Computed values

[r2SCAN] Nb2WCo8Al in R3m, no. 160, Mo-for-W substitution (Mo_W), 1/4 substitution: density of states within about 0.4 eV of the Fermi level = 0.955 states/eV per atom, spin polarisation near the Fermi level = -34.30 %, largest spin moment on one atom = 1.763 μB
[HSE06] CaAu2AgZn2 in P-3m1, no. 164, Ga-for-Zn substitution (Ga_Zn), 1/12 substitution: density of states within about 0.4 eV of the Fermi level = 0.317 states/eV per atom